Calculated properties

rev-vdW-DF2 run on adsorbed acetylacetonato complex Rh(C2H4)2(acac) on Rh(100), acac: acetylacetonate (remark: this method missed its lab check on binding energies) finished: G_ads (harmonic), 10 Pa, 200 °C = -1.56 eV, G_ads (harmonic), 10 Pa, 300 °C = -1.23 eV, G_ads (harmonic), 10 Pa, 400 °C = -0.90 eV
DFT (PBEsol) run on W (Im-3m), substitutional Ta on the W site at the 1/2⟨111⟩ 71° mixed dislocation, Burgers vector b = 1/2⟨111⟩, ξ = ⟨111⟩, glide on (110), linear defect density of 1 per 8.2 Å finished: nearest-neighbor distance of Ta at the dislocation core = 2.73 angstrom, q_Löwdin(Ta) at the dislocation core = 0.11 e, separation between the most favourable binding site and the centre of the dislocation core = 2.4 angstrom, excess Voronoi volume of the lowest-energy site, evaluated in the undecorated dislocation core = 13.0 %
rev-vdW-DF2 run on α-cristobalite SiO2(101) with 4.9 single silanols per nm², band of the symmetric Hf-O stretch of O bonded to C and Hf (mixed with the O-C stretch of CH3 bonded to O; one mode per cell) at the reacting site after the step O-Hf(OMe)3* + H2S → O-Hf(OMe)2(SH)* + MeOH (earlier: Hf(OMe)4 monomer binds at O-H and loses OMe as MeOH), 1.6 nm² cell (remark: such values missed their lab check in r2SCAN+rVV10; the product may have lower forms; less sure, as it couples to atoms that were held) finished: ω_harm = 491 1/cm
DD-RSH-CAM run on Al3 In1 P4 (P-43m), K_In, alloy with ordered site occupancies finished: zero-phonon line for electron capture in charge state 0 = 1.44 eV, Franck-Condon shift d_FC for capture of an electron by a center of charge 0 = 0.24 eV, average phonon energy for electron capture in charge state 0 = 26 meV, lower bound on the Huang–Rhys factor S for electron capture in charge state 0 = 9.0, classical activation energy for non-radiative electron capture by a centre of charge 0 = 1.52 eV, emission peak energy for radiative electron capture in charge state 0 = 1.21 eV
r2SCAN+rVV10 run on GaN(10-10) with NH2 and H coadsorbed one per site on all first-layer Ga and N atoms respectively, band of the Hf-Cl stretch of Cl bonded to Hf (one mode per cell) at the reacting site after the step N-H* + HfCl4 → N-HfCl3* + HCl, A_cell = 1.0 nm² (remark: the product may have lower forms) finished: average bond length for the stretching mode = 2.346 angstrom, Cartesian IFC between the bonded atoms in the bond direction = 13.4 eV/Å²
r2SCAN+rVV10 on r2SCAN geometries run on hydroxylated monoclinic HfO2(-111), with 2.3 terminal OH, 2.3 bridging OH and 2.3 H2O per nm², recoil ejection of H from the surface, H recoil perpendicular to and away from the surface, outermost site, 1 H–O surface bond, cell area 1.31 nm², 0 K (remark: not checked against measurements) finished: neutral H removal energy at frozen geometry = 5.12 eV
harmonic transition-state theory on r2SCAN+rVV10//rev-vdW-DF2 run on reaction Ru(C2H5)Cp(CO)2* → Ru(C2H5)(CO)2* + (Cp)* on Ru(0001) precovered with 5.0 C2H5 per nm², lateral cell area: 1.59 nm² (remark: the same calculation in rev-vdW-DF2 missed its lab check on clean surfaces' barriers; the layer rearranges into a higher form than its reference, and a lower one may exist; the search may have missed a lower arrangement of the layer; only an estimate, as no saddle converged; may be too fast, as any rise to the separated fragments isn't counted) finished: log10 k_fwd (s⁻¹) at 200 °C = -5.5, log10 k_fwd (s⁻¹) at 300 °C = -1.7, log10 k_fwd (s⁻¹) at 400 °C = 1.0, base-10 logarithm of the reaction probability per incident gas molecule at 300 °C, if not blocked by the layer = -9.0
ωB97M-V//ωB97X-D3(BJ) run on gaseous BMe(dmae), name: (2-dimethylaminoethoxo)(methyl)boron (remark: not checked against measurements) finished: IE_ad = 3.59 eV
rev-vdW-DF2 run on bare monoclinic ZrO2(001), ordered monolayer of the carboxylic acid C9H18O2 (R-COOH → RCOO* + H*, R = octyl, H* on a surface anion), 2.48 molecules per nm², 2 per cell (remark: this kind of calculation missed its lab check; includes a rearrangement of the surface) finished: SAM thickness (uncoated surface's top atom to molecules' top atom, H atoms excluded) = 6.4 angstrom
DFT (PBEsol) run on clean Cu(111) surface, band of the C-C stretch of CH bonded to two C (mixed with the C-C stretch of CH bonded to two C and Cu; bend of CH bonded to two C and Cu; one mode per cell) at the reacting site after the step RuCp2 → Ru(C5H5)* + C5H5*, A_cell = 0.9 nm² (remark: not checked against measurements; the product may have lower forms) finished: surface-normal component of the infrared intensity per cell = 0.0 km/mol
r2SCAN meta-GGA run on amorphous InGaZnO_x (In/Ga/Zn molar ratio 1/2/1), O atom (bonded to 1 In, 1 Ga and 1 Zn; 2.81 Å from the defect) at an O vacancy holding one H (charge +1; as H on metal; the missing O was bonded to 2 Ga and 1 Zn; nearest metals Ga at 1.6 Å, Zn at 2.6 Å, Ga at 2.7 Å, Ga at 2.9 Å and Ga at 3.1 Å) (remark: not checked against measurements; a learned potential made the glass; without the cell's charged background, about 0.2 eV higher per unit of positive charge; with the core hole its sign may differ) finished: initial-state ΔBE(O 1s) vs. the O mean in the defect-free film = -0.24 eV, initial-state ΔBE(O 1s) vs. the same atom without the defect = 0.09 eV
r2SCAN meta-GGA run on amorphous InGaZnO_x (In/Ga/Zn molar ratio 2/1/3), O atom (neighbours Zn at 2.00 Å (which has 4 O), In at 2.07 Å (4 O), Zn at 2.13 Å (4 O), In at 2.20 Å (4 O); 3.01 Å from the defect) at an O vacancy holding two H (charge 0; as two H on metals; the missing O was bonded to 4 In; nearest metals In at 2.2 Å, In at 2.3 Å, In at 2.4 Å, In at 2.8 Å and Zn at 3.0 Å) (remark: not checked against measurements; a learned potential made the glass; with the core hole its sign may differ) finished: initial-state ΔBE(O 1s) vs. the O mean in the defect-free film = 0.25 eV, initial-state ΔBE(O 1s) vs. the same atom without the defect = 0.46 eV
r2SCAN+rVV10 run on O2 on GaAs(100)-(2×2) terminated by As-S dimers, not dissociated, surface concentration 0.78E14 cm-2 (remark: at best metastable, as a reacted form is lower in r2SCAN+rVV10; a bond of the surface opens) finished: Q_Bader(adsorbate), net = -1.27 e, change in vacuum level on adsorption = 0.05 eV, size of the Hirshfeld-partitioned spin moment on the adsorbed species = 0.00 μ_B
RPBE on r2SCAN geometries run on N1 Ta1 (P-6m2), Li_i (remark: not checked against measurements; a structure wasn't relaxed in its final electronic state) finished: Li defect formation energy (reference: elemental bulk Li) = 3.21 eV
r2SCAN-D4/SMD//B3LYP-D4 with 12 explicit outer waters run on loss of one H⁺ and 2 H2O from [Sn(C2H9N2)(OH)(H2O)2]²⁺ to give [Sn(C2H8N2)(OH)]⁺ in aqueous solution, ligand, in any protonation state: ethylenediamine (remark: the same calculation in ωB97M-V/SMD missed its lab check; the method's mean absolute error on like measurements is 2.6 log units) finished: −log₁₀ K_a (T = 25 °C) = 3.6
r2SCAN ΔSCF on HSE06 geometries run on bilayer of a-HfO2 on top of a-InGaZn4O7, Zn atom (bonded to 4 O at 1.86 to 2.18 Å; 2.7 Å from the defect's centre; 2.6 Å into the amorphous InGaZn4O7 from the interface) at an O vacancy (charge +2; 2.7 Å into the amorphous InGaZn4O7 from the interface) in a stack (remark: atoms' shifts narrowly missed their lab check; one small model of the interface; includes a wider rearrangement of the stack) finished: Zn 2p binding energy shift relative to the average inside the defect-free amorphous InGaZn4O7 = 0.39 eV